Calculated properties

- TiPtCu [I4mm]: DFT (r2SCAN) interband imaginary permittivity ε″ at 3 eV 29, interband imaginary permittivity ε″ at 5 eV 10
- Ba2(NO3)(OH)3 [P-62m]: DFT (r2SCAN) O 2p PDOS per atom integrated over occupied states 4.9, band center ε_2p − E_VBM of occupied O states -2.34 eV
- Ba2CaSn2Sb4 [C2/m]: r2SCAN+rVV10 R at λ = 450 nm 51 %, R at λ = 550 nm 45 %, R at λ = 633 nm 39 %, R at λ = 650 nm 39 %
- barium metatantalate [Pbam]: DFT (r2SCAN) effective hole mass along the crystallographic c axis 1.1 m₀, effective mass of holes in the b direction 4.0 m₀, hole effective mass along the a axis 6.7 m₀